First-principles data

Within RPBE, the (221) surface plane of Ni2CuAl (No. 123) (slab: large) is found to have a RPBE ΔE_ads(*C) of 1.99 eV, a RPBE ΔE_ads(*O) of -0.17 eV and a RPBE adsorption energy of C relative to that of O of 2.17 eV.
Within RPBE, the (10-11) surface plane of BiRh4Te7 (No. 146) is found to have a RPBE ΔE_ads(*C) of 4.33 eV, a RPBE adsorption energy of CH3 of 1.00 eV and a difference in adsorption energy (C minus CH3) calculated with the RPBE functional of 3.34 eV.